Simulation summary

1. bare Ru(0001) versus amorphous SiO2 with 4.1 OH per nm², initial uptake of (diisopropylamino)silane after the inhibitor aniline (100 Pa; a layer with a one-molecule gap in each cell wherever it stays), precursor at 10 Pa: transition-state theory on optB88-vdW//r²SCAN+rVV10 (no better than guessing on published processes) (remark: r2SCAN+rVV10 missed its lab check on sticking probabilities; first steps on ideal surfaces, not a film's selectivity; one patch of a glass that a learned potential made; the reference surface relaxed to a lower form; the slab has a lower form; this approach missed its lab check on selectivity; uptake on Ru(0001) may be too high) base-10 logarithm of the uptake rate on Ru(0001) relative to SiO₂ at 150 °C 0.0, base-10 logarithm of the uptake rate on Ru(0001) relative to SiO₂ at 250 °C 0.0, base-10 logarithm of the uptake rate on Ru(0001) relative to SiO₂ at 350 °C 0.1